Computed values

Ca2Pd2Al4SiGe (space group Amm2) | LDA | density of states within about 0.4 eV of the Fermi level: 0.271 states/eV per atom
Ba2Mg3Si4 (space group P-1, triclinic), Ga substitutional on Si (site 2 of 4), 1 in every 16 substituted | r2SCAN+SOC | density of states within about 0.4 eV of the Fermi level: 0.228 states/eV per atom
ordered Ta0.5Nb0.5FeCoGa (space group P-4m2, tetragonal) | GAM | density of states within about 0.4 eV of the Fermi level: 0.660 states/eV per atom | spin polarisation near the Fermi level: 39.88 % | largest spin moment on one atom: 0.681 μB
Y2NO (space group R-3m), As substituting for N, 1 in 7 | MS-PBEl | density of states within about 0.4 eV of the Fermi level: 0.257 states/eV per atom
A15 Nb3Al (space group Pm-3n), Re substituting for Al, 1 in 8 | HISS | density of states within about 0.4 eV of the Fermi level: 0.860 states/eV per atom
Sr2Pd3InSn4 (space group P-4m2, tetragonal), neutral Sn monovacancy (site 3 of 3), periodic cell with 30 atoms | HSE06 | density of states within about 0.4 eV of the Fermi level: 0.402 states/eV per atom
Pt5Zn (space group P4/mmm, tetragonal), Pd substitutional on Pt (site 2 of 3), 1 in every 20 substituted | optB88-vdW | density of states within about 0.4 eV of the Fermi level: 1.066 states/eV per atom
Ti2PtSi2 (space group P4/mbm, tetragonal) | HSE06 | density of states within about 0.4 eV of the Fermi level: 0.402 states/eV per atom | shear modulus (Hill average): 105.0 GPa | Young's modulus (Hill average): 265.6 GPa | elastic constant C11: 351.3 GPa | elastic constant C12: 127.2 GPa | elastic constant C13: 136.5 GPa
WSi4C5 (space group P3m1, trigonal), Ga substitutional on Si (site 2 of 4), 1 in every 16 substituted | HSE06 | density of states within about 0.4 eV of the Fermi level: 0.119 states/eV per atom
IrNi2CuAl4 (space group Pmm2, orthorhombic), Au substitutional on Ni (site 2 of 4), 12.5% Au substitution | r2SCAN | density of states within about 0.4 eV of the Fermi level: 0.303 states/eV per atom
Ti4Ni7Ge6 (space group Im-3m), Co substituting for Ni (6-fold site), 1 in 14 | LDA | density of states within about 0.4 eV of the Fermi level: 0.879 states/eV per atom
YPtAg2 (space group I4/mmm, tetragonal) | PBEsol | density of states within about 0.4 eV of the Fermi level: 0.294 states/eV per atom
Ba2NiO4 (space group I4/mmm, tetragonal) | r2SCAN | density of states within about 0.4 eV of the Fermi level: 0.927 states/eV per atom
Ti8C3N4 (space group C2/m), neutral N vacancy (site 2 of 3), 30-atom cell | r2SCAN | density of states within about 0.4 eV of the Fermi level: 0.479 states/eV per atom
Sc5P4Se (space group I4/m, tetragonal) | r2SCAN | density of states within about 0.4 eV of the Fermi level: 0.203 states/eV per atom
molybdenum monoarsenide (MoAs) (space group P3m1, trigonal), P substitutional on As, 1 in every 18 substituted | r2SCAN+SOC | density of states within about 0.4 eV of the Fermi level: 0.450 states/eV per atom